DFT results

According to r2SCAN, trigonal NpPtPH (space group P3m1) has an average Bader volume of Np of 19.2 Å3, an average Bader volume of Pt of 19.1 Å3, an average Bader volume of P of 18.4 Å3 and an average Bader volume of H of 4.2 Å3.